First-principles data

Q: What does HSE06 on r2SCAN+rVV10 geometries give for Zn/Hf co-doped rocksalt GaN with 4.17% Zn and 4.17% Hf on the cation sites (stress-free, one quasi-random Ga44Zn2Hf2N48 cell) (remark: this method missed its lab check)?
A: The theoretical band-gap energy (counting any defect levels) is 1.84 eV.